DFT results

DFT-LDA predicts that Na3SbSeS3 (R3m, no. 160) (-2.25% biaxial strain parallel to (0001), zero out-of-plane strain) has a direction-averaged hole mass mh (harmonic mean) of 0.825 m0.
DFT (PBEsol) gives ordered Hf0.5Ti0.5Si (Pmc2_1, no. 26) (ε_[010] = -3%, uniaxial) a largest Ti–ligand distance in the first coordination shell of 2.771 Å and an average transverse strain of 0.774 %.
GW (G0W0@PBE) predicts that wurtzite LiF (P63mc) has a calculated energy band gap of 12.15 eV. Measurements on LiF (Fm-3m) find a band gap of 14.0 eV.
optB86b-vdW gives a free-standing 2D crystal of MnFeP2O6 (remark: doubtful: the smearing may have much effect on the result) a density of states within about 0.2 eV of the Fermi energy of 0.582 states/eV per atom, a near-EF spin polarization of -68.25 % and a max. atomic spin moment ms of 4.450 Bohr magnetons.